| formula | space group | functional | result |
|---|---|---|---|
| Na$_{2}$AgPtO$_{4}$ | P2/m | r2SCAN | modulus of the Ag atomic spin moment with SO coupling 0.36 μB |
| HfNiIrPt | Pmmm | r2SCAN | modulus of the Ni atomic spin moment with SO coupling 0.54 μB; modulus of the Ir atomic spin moment with SO coupling 0.17 μB; net spin moment with SOC 0.65 μB per formula unit |
| Fr$_{2}$FeTe$_{2}$ | Ibam | r2SCAN+rVV10 | modulus of the Fe atomic spin moment with SO coupling 3.39 μB |
| Cs$_{2}$BaNp$_{2}$O$_{7}$ | I4/mmm | r2SCAN | modulus of the Np atomic spin moment with SO coupling 1.57 μB |
| FrMnSe$_{2}$ | C2/c | r2SCAN+rVV10 | modulus of the Mn atomic spin moment with SO coupling 3.50 μB |
| BiCrOsO6 | P-31c | r2SCAN+U | modulus of the Cr atomic spin moment with SO coupling 2.32 μB; modulus of the Os atomic spin moment with SO coupling 0.81 μB |
| Hf2TiN3 | Immm | r2SCAN | modulus of the Ti atomic spin moment with SO coupling 0.53 μB |
| Sr4Th3PuN8 | R-3m | r2SCAN | modulus of the Pu atomic spin moment with SO coupling 3.53 μB; net spin moment with SOC 3.85 μB per formula unit |
| Cr$_{2}$Pd$_{9}$Sb | P4/mmm | r2SCAN | modulus of the Cr atomic spin moment with SO coupling 3.43 μB |
| KPb$_{2}$CrBr$_{8}$ | P2/m | r2SCAN+U+rVV10 | modulus of the Cr atomic spin moment with SO coupling 2.93 μB |
| Mg$_{2}$CoNpO$_{6}$ | R3 | r2SCAN+U | modulus of the Co atomic spin moment with SO coupling 2.58 μB; modulus of the Np atomic spin moment with SO coupling 1.03 μB; net spin moment with SOC 3.94 μB per formula unit |
| Rb$_{2}$Pt$_{3}$NpS$_{6}$ | Fmmm | r2SCAN+rVV10 | modulus of the Np atomic spin moment with SO coupling 2.73 μB |
| EuPtSb | Pnma | r2SCAN | modulus of the Eu atomic spin moment with SO coupling 6.70 μB |
| NaPdUSe$_{3}$ | Cmcm | r2SCAN | modulus of the U atomic spin moment with SO coupling 1.48 μB |
| CrPa$_{8}$S$_{17}$ | C2/m | r2SCAN | modulus of the Cr atomic spin moment with SO coupling 2.97 μB; net spin moment with SOC 11.18 μB per formula unit |
| Co$_{4}$NiRh$_{2}$Pt$_{2}$ | C2/m | r2SCAN | modulus of the Co atomic spin moment with SO coupling 2.17 μB; modulus of the Ni atomic spin moment with SO coupling 0.87 μB; modulus of the Rh atomic spin moment with SO coupling 0.89 μB; modulus of the Pt atomic spin moment with SO coupling 0.38 μB; net spin moment with SOC 11.44 μB per formula unit |